Task: estimate the DFT (LDA) result for Cd1 Nb8 (space group #139).
Answer: calculated band gap 0.00 eV